First-principles data

When double perovskite Ca₂MnReO₆ is calculated with HSE, the calculated energy gap is 1.40 eV.

When B2 Cs1 O6 Ta1 (Pmn2₁, No. 31) is calculated with HSE06+D3, the calculated energy gap is 5.04 eV.